r2SCAN+rVV10 run on PbSn₃Nb₄O₁₂F₄ (space group P1̄) finished: energy of formation = -2.60 eV/atom
r2SCAN+rVV10 run on BaLa₂O₄ (space group Cmc2₁) finished: energy of formation = -3.39 eV/atom
r2SCAN+U run on Cr₂WO₆ (space group Pbcn) finished: energy of formation = -2.30 eV/atom
r2SCAN+rVV10 run on LiLa₃SnTe₃ (space group P2₁/m) finished: energy of formation = -1.50 eV/atom
LDA run on TiTaNbC₃ (space group Imm2) finished: energy of formation = -0.80 eV/atom
PBEsol run on TaWB₂ (space group C2/m) finished: energy of formation = -0.65 eV/atom
r²SCAN run on ZrSn₂ (space group Cmcm) finished: energy of formation = -0.41 eV/atom
r²SCAN run on Ba₂NiPtO₆ (space group P2₁/m) finished: energy of formation = -1.84 eV/atom
PBEsol run on TiTaIr₃Pt₃ (space group R3̄m) finished: energy of formation = -0.74 eV/atom
r²SCAN run on LaAuN2 (space group C2/m), no spin finished: energy of formation = -0.55 eV/atom
r2SCAN+rVV10 run on Bi₃Se₂S₂ (space group R3̄m), non-spin-polarized finished: energy of formation = -0.31 eV/atom
r²SCAN run on MgRe2Al (space group P4mm) finished: energy of formation = -0.10 eV/atom